Simulation summary

BiSr₃O₆ [R3̄, no. 148], Ba_Sr defect (site 2 of 2), dopant: Ba, 16.7% by optPBE-vdW → average DOS within approximately ±0.4 eV of the Fermi level 1.117 states/eV per atom
Zn₂Au₃Ti [P4/mmm, no. 123], Li_Zn defect, substitution level 1/8 by TASK → average DOS within approximately ±0.4 eV of the Fermi level 0.387 states/eV per atom, spin polarization around the Fermi energy 18.89 %, net spin magnetic moment per cell 5.554 μ_B, largest on-site spin moment 1.129 μ_B
Y2CuAl3 [P3m1] by MS-PBEl → average DOS within approximately ±0.4 eV of the Fermi level 0.463 states/eV per atom
Ga₈PtY₂ [P4/mmm, no. 123] by hybrid DFT (HSE06) → average DOS within approximately ±0.4 eV of the Fermi level 0.304 states/eV per atom
kotulskite (palladium monotelluride) [P6₃/mmc, no. 194] by MGGAC → average DOS within approximately ±0.4 eV of the Fermi level 0.514 states/eV per atom
Mo3Co3Al2 [R32], Sn substituting for Al, 1 in 8 by hybrid DFT (HSE06) → average DOS within approximately ±0.4 eV of the Fermi level 0.609 states/eV per atom
Al₅Mn₂V [I4/mmm, no. 139] by DFT (r2SCAN) (remark: doubtful) → average DOS within approximately ±0.4 eV of the Fermi level 0.412 states/eV per atom, spin polarization around the Fermi energy -24.63 %, largest on-site spin moment 2.878 μ_B
Ta2NbSi2 [P4/mbm] by SOGGA → average DOS within approximately ±0.4 eV of the Fermi level 0.555 states/eV per atom
Zr₅CSb₃ [P6₃/mcm, no. 193] by DFT (r2SCAN) → average DOS within approximately ±0.4 eV of the Fermi level 0.522 states/eV per atom
La₂AsSe [P4/mmm, no. 123], neutral Va_La defect (next to 2 As and 4 Se), 32 atoms/cell by hybrid DFT (HSE06) → average DOS within approximately ±0.4 eV of the Fermi level 0.262 states/eV per atom
BiNa₂Cs [Pmmn, no. 59], neutral Va_Bi defect, 32 atoms/cell by DFT (PBEsol) → average DOS within approximately ±0.4 eV of the Fermi level 0.229 states/eV per atom
PtIn2 [Fm-3m], Ge substituting for In, 1 in 16 by DFT (PBEsol) → average DOS within approximately ±0.4 eV of the Fermi level 0.418 states/eV per atom